Computed values

Pd2P2O7 (space group C2/c), Cu substituting for Pd (site 2 of 2), 1 in 8 by r2SCAN+rVV10 → net spin moment of the cell 1 μB, largest spin moment on one atom 0.721 μB